Simulation summary

We ran SevenNet-l3i5 (machine-learned potential) on Ti$_{17}$Sn [P6/mmm] (two solute atoms near each other) and found that its pair interaction energy E$_{int}$ (negative values indicate attraction) is 0.584 eV. When MgGa$_5$AlN$_2$P$_5$ [P1] (distant pair) is calculated with r2SCAN (remark: doubtful), the pair interaction energy E$_{int}$ (negative values indicate attraction) is -1.271 eV. We ran vdW-DF-cx on Ga$_{13}$Si$_2$Al$_5$B$_5$As$_{25}$ [Cm] (middle pair) (remark: doubtful: it includes the strain energy of another functional's geometry) and found that its pair interaction energy E$_{int}$ (negative values indicate attraction) is 0.288 eV. When Sr$_9$Al$_8$SnSi$_{18}$ [C2/m] (distant pair) is calculated with r2SCAN+SOC (remark: doubtful: it includes the strain energy of another functional's geometry), the pair interaction energy E$_{int}$ (negative values indicate attraction) is 0.105 eV. When In$_2$Ga$_6$AsSe$_7$ [P1] (two solute atoms near each other) is calculated with rVV10 (remark: doubtful: the reference from which the result counts may be unsound), the pair interaction energy E$_{int}$ (negative values indicate attraction) is -0.357 eV. We ran LDA on Mg$_7$CuSi$_4$ [Cm] (middle pair) (remark: doubtful: it includes the strain energy of another functional's geometry) and found that its pair interaction energy E$_{int}$ (negative values indicate attraction) is 0.738 eV. We ran MS1 on CdIn$_5$Al$_6$N$_{12}$ [Pmm2] (distant pair) (remark: doubtful: it includes the strain energy of another functional's geometry) and found that its pair interaction energy E$_{int}$ (negative values indicate attraction) is 0.032 eV. We ran MACE-MPA-0 (machine-learned potential) on TaNb7C4 [Cm] (middle pair) (remark: doubtful: the cells may differ in a second way, such as a distortion that only some of them made, so their differences needn't come from the stated change) and found that its pair interaction energy E$_{int}$ (negative values indicate attraction) is -0.042 eV.